DFT results

| formula | space group | case | method | remark | result |
|---|---|---|---|---|---|
| HfSiO4 | I41/amd | F on O's site next to interstitial H, charge 0, atom: O with 1 Si at 1.65 Å and 2 Hf at 2.09 to 2.15 Å, 2.2 Å from the defect | PBEsol ΔSCF on r2SCAN geometries | such values missed their lab check | O 1s binding energy shift with respect to the pristine bulk -0.48 eV |
| amorphous InGaZnO₄ generated with a cooling rate of 270 K/ps | - | O atom (of those within 4 Å) whose 1s level changes most at an O vacancy holding two H (charge 0) | LAK ΔSCF on r2SCAN geometries | not checked against measurements; a learned potential made the glass; some sites include a lasting rearrangement of the glass | O 1s BE shift vs. the defect-free film's O mean (average of 8 sites) 0.18 eV; shift in O 1s core-electron binding energy (ΔCEBE) from the O average of the film without defects, minimum of 8 sites -0.79 eV; ΔBE(O 1s) relative to the O mean in the defect-free film (max of 8 sites) 0.64 eV; site-to-site variation (1σ) in the O 1s core-level shift across 8 sites 0.48 eV |